{"compound": "Cu3TaTeSe3", "space_group": "R3m", "method": "DFT (r2SCAN)", "remark": "signs depend on the cell's orientation", "second harmonic generation (SHG) coefficient d33 [pm/V]": 19.0, "second harmonic generation (SHG) coefficient d31 [pm/V]": -10.7, "second harmonic generation (SHG) coefficient d22 [pm/V]": -3.27}
{"compound": "Ba3CrO6", "space_group": "Cmc2_1, #36", "method": "DFT (r2SCAN)", "remark": "signs depend on the cell's orientation", "second harmonic generation (SHG) coefficient d33 [pm/V]": -38.8, "second harmonic generation (SHG) coefficient d31 [pm/V]": 19.2, "second harmonic generation (SHG) coefficient d32 [pm/V]": 2.21}